Simulation summary

When tetragonal CICl₄ (I4/mmm) is calculated with r2SCAN+D4, the crystal density is 2.21 g/cm³ and the energy above the convex hull of competing phases is 104 meV per atom. When tetragonal AcOI (P4/nmm) is calculated with r2SCAN+rVV10, the E_form is -3.1 eV/atom. When NASICON-type RbTi₂P₃O₁₂ is calculated with r2SCAN+rVV10, the crystal density is 3.29 g/cm³, the energy above the convex hull of competing phases is -21 meV per atom and the cohesive energy of the solid is 5.91 eV/atom. When double perovskite NbScBa₂O₆ is calculated with the Wannier-Mott model (on r2SCAN's masses and permittivity), the Wannier-Mott exciton binding energy is 0.267 eV and the Wannier-Mott exciton radius is 5.7 Å. When tetragonal Li₂KBN₂ (I4/mmm) is calculated with r²SCAN (remark: without LO-TO splitting), the highest-frequency Γ mode without LO–TO splitting is 1702 1/cm. We ran r²SCAN on corundum-type Ti₂O₃ (R3̄c) and found that its crystal density is 4.63 g/cm³, its cohesive energy of the solid is 6.74 eV/atom and its Fermi-level density of states is 0.214 per eV per atom. Experiment gives it a density of 4486 kg/m³ (corundum type) and a cohesive energy of 6.641 eV per atom (heats of formation). We ran r²SCAN on trigonal Ca₃Sb₂ (P3̄m1) and found that its crystal density is 3.55 g/cm³, its energy above the convex hull of competing phases is 21 meV per atom and its cohesive energy of the solid is 3.47 eV/atom. When triclinic Ga₂KI₂Br₅ (P1) is calculated with r2SCAN+rVV10, the net magnetization is 0.0 μB per atom. When Al₆Sr₄O₁₂Te sodalite (gap: HSE06, wavelength: 589, thickness: 500) is calculated with r2SCAN with spin-orbit coupling, by independent particles and with the shift to HSE06's gap, at long wavelengths, the n(0) (IPA, with SOC) is 1.72 and the independent-particle birefringence in the long-wavelength limit including SOC is 0.000. When KNa2PO4 (I-42m) is calculated with r²SCAN (remark: without LO-TO splitting), the highest-frequency Γ mode without LO–TO splitting is 1003 1/cm. When monoclinic LiAsSe₂ (Cc) is calculated with r²SCAN, the optical dielectric constant is 11.14. When Y2O2(CN2) (P-3m1) is calculated with HSE, the calculated band-gap energy is 5.2 eV. We ran r2SCAN+rVV10 on triclinic Sn₂BF₆Br (P1) and found that its crystal density is 4.09 g/cm³ and its cohesive energy of the solid is 4.47 eV/atom. We ran r²SCAN on Mg3Ir (P63/mmc) and found that its net magnetization is 0.0 μB per atom. We ran r²SCAN on tetragonal Bi₃PdBa (I4mm) and found that its crystal density is 9.09 g/cm³, its energy above the convex hull of competing phases is 86 meV per atom, its cohesive energy of the solid is 3.11 eV/atom and its Fermi-level density of states is 0.61 per eV per atom. We ran r2SCAN+rVV10 on orthorhombic Be₃Li₂K₂F₁₀ (P2₁2₁2) and found that its atomic volume is 15 Å³ per atom.